Crystal & Space group & System & Theory & Remark & E$_{form}$ [eV] \\
\hline
Ba$_2$UCu$_2$S$_5$ & No. 12 & neutral Cu vacancy, 30-atom cell, chemical potentials of the pure elements & PBEsol & - & 0.1 \\
Y$_3$Au$_2$Ag$_3$ & No. 157 & neutral C interstitial, 24-atom cell, chemical potentials of the pure elements & MACE-MPA-0 (machine-learned potential) & - & 2.0 \\
Sr4BiBr5 & C2/m & neutral Br vacancy (site 2 of 3), 30-atom cell, from the pure elements & AM05 & doubtful: it includes the strain energy of another functional's geometry & 5.1 \\
Ca3Ru4Ge4 & I-43m & neutral Ge-on-Ca antisite, 44-atom cell, from the pure elements & PBEsol & - & 2.2 \\
ordered Ga$_{0.75}$Al$_{0.25}$As & No. 4 & neutral Ga antisite on the As site (site 4 of 4), 64-atom cell, chemical potentials of the pure elements & PET-OMat-S (machine-learned potential) & - & 1.2 \\
Cd5ZnSe5Te & P3 & neutral Te-on-Cd antisite (site 2 of 3), 36-atom cell, from the pure elements & r²SCAN & - & 3.1 \\
MoPt2SiGe2 & Pmc21 & neutral C interstitial, 24-atom cell, from the pure elements & optB88-vdW & doubtful: it includes the strain energy of another functional's geometry & 2.6 \\
LaAuSTe & Pbcm & neutral Au vacancy, 32-atom cell, from the pure elements & PBEsol & - & 0.5 \\
PdNi$_3$Ga$_3$Al & No. 146 & neutral Ga antisite on the Pd site, 32-atom cell, chemical potentials of the pure elements & r2SCAN+rVV10 & - & 1.4 \\
β-BiI & C2/m & neutral I vacancy (site 2 of 2), 24-atom cell, Bi-rich & r2SCAN+D3(BJ) & - & 1.2 \\
RbTbS$_2$ & No. 166 & neutral Tb vacancy, 28-atom cell, chemical potentials of the pure elements & r²SCAN & doubtful: it includes the strain energy of another functional's geometry & 10.0 \\
ScIn$_4$AlN$_6$ & No. 5 & neutral N vacancy (next to 1 Al and 3 In), 36-atom cell, chemical potentials of the pure elements & HSE06 & doubtful: it includes the strain energy of another functional's geometry & 2.4 \\
La$_2$PbSnO$_6$ & No. 146 & neutral Sn vacancy, 40-atom cell, chemical potentials of the pure elements & LDA & doubtful: it includes the strain energy of another functional's geometry & 5.4 \\
Pt$_2$AuCu$_5$ & No. 139 & neutral Pt vacancy, 32-atom cell, chemical potentials of the pure elements & r²SCAN & - & 1.6 \\
La2Ni4GaSi3 & P-4m2 & neutral Ga-on-Si antisite (4-fold site), 30-atom cell, from the pure elements & PBEsol & - & 0.5 \\
SrPdZnGa2 & I-4m2 & neutral Zn-on-Pd antisite, 25-atom cell, from the pure elements & vdW-DF2 & doubtful: it includes the strain energy of another functional's geometry & 0.7 \\
K$_4$ThO$_4$ & No. 12 & neutral O self-interstitial, 27-atom cell, chemical potentials of the pure elements & r²SCAN & - & -0.2 \\
CaZnGe & No. 187 & neutral Ca vacancy (site 1 of 2), 36-atom cell, chemical potentials of the pure elements & PBEsol & - & 3.1 \\
TiPt$_3$SSe$_7$ & No. 8 & neutral Pt vacancy (site 2 of 3), 24-atom cell, chemical potentials of the pure elements & rVV10 & doubtful: it relaxed to a cell whose proportions differ from the given one's by over 8% & 2.6 \\
MoNi6Al & P4/mmm & neutral Mo-on-Al antisite, 32-atom cell, from the pure elements & r2SCAN+SOC & - & 2.9 \\
Y$_5$Rh$_2$Au & No. 69 & neutral Rh vacancy, 32-atom cell, chemical potentials of the pure elements & PBEsol & - & 2.4 \\
YbMgGe & No. 62 & neutral Mg antisite on the Ge site, 24-atom cell, chemical potentials of the pure elements & MS-PBEl & doubtful: it includes the strain energy of another functional's geometry & 3.0 \\
La$_2$YGaN & No. 123 & neutral N vacancy, 30-atom cell, chemical potentials of the pure elements & PBEsol & - & 4.1 \\
YNb$_2$Pd$_9$ & No. 123 & neutral Nb vacancy, 24-atom cell, chemical potentials of the pure elements & PBEsol & - & 1.3 \\
ordered HgS$_{0.125}$Te$_{0.875}$ & No. 42 & neutral O interstitial, 32-atom cell, chemical potentials of the pure elements & PBEsol & - & -0.4 \\
MgCu2P2O8 & C2 & neutral Cu vacancy (site 1 of 2), 52-atom cell, from the pure elements & r²SCAN & doubtful: two programs disagree under PBEsol & 2.8 \\
Sr$_2$Ti$_2$O$_5$ & No. 123 & neutral C interstitial, 36-atom cell, chemical potentials of the pure elements & r2SCAN+SOC & doubtful: it includes the strain energy of another functional's geometry & 0.8 \\
Ta8W & I4/mmm & neutral Ta vacancy (8-fold site), 27-atom cell, W-rich & HSE06 & doubtful: it includes the strain energy of another functional's geometry & 3.2 \\
SrCa$_4$Ag$_2$ & No. 11 & neutral Sr vacancy, 28-atom cell, chemical potentials of the pure elements & r²SCAN & - & 1.3 \\
Y$_2$IrRh$_3$Ge$_4$ & No. 115 & neutral Y vacancy, 30-atom cell, chemical potentials of the pure elements & PBEsol & - & 4.0 \\
In$_2$Ga$_4$PAs$_5$ & No. 156 & neutral Ga vacancy (site 4 of 4), 36-atom cell, chemical potentials of the pure elements & optB88-vdW & doubtful: it includes the strain energy of another functional's geometry & 1.4 \\
Fe$_3$Ni & No. 166 & neutral Fe vacancy, 32-atom simulation cell, Ni-rich chemical potentials & PBEsol & - & 1.9 \\